diamond-cubic germanium (Fd-3m, cubic), point defect Ti_i, at the measured lattice, charge +2, spin 1, about C3v symmetry, nucleus: Ge with 4 Ge at 2.44 to 2.45 Å, 6.19 Å from the atom with the most spin, mean of 6 alike | DD-PBE0 on HSE06 geometries (remark: the isotropic part lacks core polarization) | ⁷³Ge Fermi contact hyperfine interaction: -2.04 MHz | uniaxial part (A∥ − A_iso)/2 of the Ge-73 hyperfine tensor: -0.08 MHz